Task: estimate the r²SCAN result for Ca4Ag2AuIn intermetallic (#166).
Answer: ε2 at 3 eV excluding the intraband (Drude) term 7.9 and ε2 at 5 eV excluding the intraband (Drude) term 4.4

Q: What does r²SCAN give for Cu6FeGeSe8 (#216)?
A: The formation energy per atom is -0.29 eV/atom.

Task: estimate the r2SCAN+U result for CoFeAlO4 (P41).
Answer: C11 338 GPa, C12 123 GPa, C13 166 GPa, C33 272 GPa, C44 108 GPa and C66 64.3 GPa

Task: estimate the r²SCAN result for ScZr2Pd9 intermetallic (#123).
Answer: C_abs/V of a small sphere in water (400–700 nm) 7.4 μm²/μm³ and C_abs/V of a small sphere in water (700–1350 nm) 1.1 μm²/μm³

Task: estimate the r2SCAN+rVV10 result for SrZnAsCl (#166).
Answer: electron DOS effective mass 0.47 m0, effective conduction band density of states (300 K) 8.2e+18 cm^-3, CB1–CB2 separation 1.03 eV, mh* 0.79 m0, effective hole mass for density of states calculations 2.1 m0 and hole effective density of states (Nv) at room temperature 7.7e+19 cm^-3

Q: What does r²SCAN give for Y4MgAuZn2 intermetallic (#166)?
A: The cell volume per atom is 23.8 Å³/atom.

Q: What does r²SCAN give for WRuRhPt intermetallic (#47)?
A: The C_abs/V of a small sphere in water (400–700 nm) is 6.7 μm²/μm³ and the C_abs/V of a small sphere in water (700–1350 nm) is 2.5 μm²/μm³.

Q: What does r²SCAN give for potassium magnesium cadmium fluoride (K3Mg2CdF9) (#164)?
A: The me* is 0.64 m0.

Task: estimate the r²SCAN result for lanthanum palladium silicide (La2Pd2Si3) (#63).
Answer: electron occupation of the 5d subshell per lanthanum atom 2.3, occupied La 5d band center relative to the Fermi level -2.58 eV, electron occupation of the 4f subshell per lanthanum atom 0.2, occupied La 4f band center relative to the Fermi level -1.96 eV, electron occupation of the 4d subshell per palladium atom 9.2 and occupied Pd 4d band center relative to the Fermi level -3.39 eV

Q: What does r2SCAN+rVV10 give for C6H14N4O2 (#15)?
A: The mh* (16° from a*) is 1.9 m0, the hole effective mass along the b axis is 3.0 m0 and the mh* (16° from c) is 5.3 m0.

Task: estimate the r²SCAN result for SrAg5Ga2 (Immm).
Answer: formation energy per atom -0.15 eV/atom

Q: What does r²SCAN give for lithium lead cerium sulfide (LiPb2CeS4) (#10)?
A: The effective electron mass in the b direction is 2.2 m0, the effective electron mass at 18° to the a* axis is 5.2 m0 and the me* at 18° from c is 12 m0.

Task: estimate the r²SCAN result for Fe2Co intermetallic (#65).
Answer: cell volume per atom 11.4 Å³/atom

Q: What does r²SCAN give for Ti10Sn3Sb3 (P-62m)?
A: The modulus of elasticity in shear is 42.6 GPa, the E is 114 GPa, the lateral contraction ratio ν is 0.33, the density ρ is 6.59 g/cm^3, the bulk modulus is 114 GPa and the universal elastic anisotropy index is 0.92.

Task: estimate the r²SCAN result for KPtUS3 (Cmcm).
Answer: unsigned on-site spin magnetic moment (Pt, w/ SOC) 0.10 μB and unsigned on-site spin magnetic moment (U, w/ SOC) 1.48 μB

Task: estimate the r2SCAN+rVV10 shifted to the HSE06 gap result for C24H48N2O2 (#2).
Answer: zero-frequency electronic refractive index 1.60, ε∞ 2.55, real part of the complex refractive index at 589 nm 1.61, long-wavelength refractive-index anisotropy 0.016, birefringence value (Δn) at λ = 589 nm 0.017 and Abbe number 73